First-principles data

* Ga2S2Se [Imm2]: HISS computed smallest valence-to-conduction band gap at the same k-point 2.260 eV
* anticotunnite Li2O, uniaxial strain ∥ [100]: +1.6%, transverse dimensions constant: r2SCAN computed smallest valence-to-conduction band gap at the same k-point 6.681 eV
* Li2BeGeSe4 [I-4]: HSE06 computed smallest valence-to-conduction band gap at the same k-point 3.236 eV
* Pb2GeSiO8 [C2/m]: HSE06 computed smallest valence-to-conduction band gap at the same k-point 1.368 eV
* SeZn [P42/mnm]: HSE06 computed smallest valence-to-conduction band gap at the same k-point 2.547 eV [measured: SeZn (zincblende, F-43m): band gap = 2.7 eV (298 K)]
* CdMgSe3TeZn2 [Cm], [010], [001] shear strain component = +2.25%: MN15-L computed smallest valence-to-conduction band gap at the same k-point 1.877 eV
* Sc2InGaN4 [R3m], +1.6% uniaxial strain along [0001]: AM05 computed smallest valence-to-conduction band gap at the same k-point 1.268 eV
* AlAuS2 [P63/mmc]: GW (G0W0@LDA) computed smallest valence-to-conduction band gap at the same k-point 2.720 eV